## 4H-silicon carbide, In at the C position, 4H polytype, hexagonal (h) C site, charge +1, 2 unpaired electrons, no free-carrier scattering, averaged over directions
PBEsol (partly with r²SCAN force constants) + T-matrix and Boltzmann transport results
remark: the same calculation in r2SCAN missed its lab check on dopants that give free carriers; the defect's scattering is probably a little low; leaves out scattering by the defect's spin or reorientation; from a small supercell, whose images affect the defect strongly; sensitive to a small gap between the defect's levels
phonon thermal conductivity at 300 K and a defect density of 1 × 10¹⁷ cm⁻³: 422 W/(m K)
kL (300 K, defect conc. 1e18 cm⁻³): 397 W/(m K)
lattice thermal conductivity at 300 K for a defect concentration of 1 × 10¹⁹ cm⁻³: 283 W/(m K)
lattice thermal conductivity at 300 K for a defect concentration of 1 × 10²⁰ cm⁻³: 114 W/(m K)